Calculated properties

| Crystal | Symmetry | System | Method | Remark | Result |
|---|---|---|---|---|---|
| trigonal Fe2Te | P-3m1 | sheet, 1 ML | HSE12s | - | total magnetic moment per atom 2.00 Bohr magnetons per atom |
| hexagonal magnesium boron nitride | - | Pt atom occupying a Mg lattice site (Pt_Mg) (3-fold site), 1-in-24 replacement | HSE | doubtful: it includes the strain energy of another functional's geometry | ΔE_sub 4.38 eV |
| TiAuTl | F-43m | - | PET-OMat-S+D3(BJ) (machine-learned potential) | - | compression modulus 106 GPa |
| monoclinic magnesium tantalate (MgTa2O6) | C2/m | - | GGA-PBEsol | - | Hill-averaged shear modulus G_H 47.39 GPa; E_VRH 125.4 GPa; highest zone-center phonon frequency of the computed cell 853.1 1/cm; VRH Poisson's ratio 0.323; longitudinal sound velocity v_l (polycrystalline) 5.019 km s⁻¹; isotropic aggregate V_S 2.564 km s⁻¹ |
| kotulskite (palladium monotelluride) | - | (11-20) surface plane, d_slab = 8.3 Å | r2SCAN+rVV10 | doubtful: it includes the strain energy of another functional's geometry | specific surface energy 0.70 J/m^2 |
| tetragonal FrCsKNbO4 | I-4 | - | GGA-PBEsol | doubtful | harmonic average of the effective mass of holes over crystal directions 5.024 m_0 |
| rhombohedral Y2TeS | R3m | Se atom occupying a Te lattice site (Se_Te), 1-in-13 replacement | OFR2 | doubtful: the average over energy may be far from the value at the Fermi level itself, and can even change the other way | DOS within ~0.4 eV of E_F 0.317 states/eV per atom |
| monoclinic Cs2K2OsO4 | C2/m | - | HISS | - | maximum site-projected spin moment 1.046 μB |